compound	symmetry	theory	result
C2H5N3OS	P21/c	r2SCAN+rVV10	occupation n_2p per N atom 3.7; VBM-referenced center of mass of the occupied N 2p partial DOS -6.09 eV; occupation n_3p per S atom 4.5; VBM-referenced center of mass of the occupied S 3p partial DOS -1.12 eV
KFePd3O8	Cm	r2SCAN	occupation n_2p per O atom 4.9; VBM-referenced center of mass of the occupied O 2p partial DOS -3.87 eV